- hydroxylated (-111) surface of monoclinic HfO2 with 2.3 terminal and 2.3 bridging OH groups per nm², O atom (bonded to C and Si; accepting an H bond from O) of intact adsorbed Si(nPr)(OMe)3, coverage 0.76 per nm²: r2SCAN ΔSCF on r2SCAN+rVV10 geometries (remark: its lab check passed, but had no case like this) O 1s XPS binding energy referred to the vacuum level of the surface before adsorption and calibrated to a single measured peak 537.23 eV, O 1s chemical shift referenced to the substrate's own O 1s line 2.03 eV, O 1s CLS in the initial-state approximation, relative to the substrate peak 0.61 eV, core-hole screening contribution to the O 1s BE shift relative to the substrate signal 1.42 eV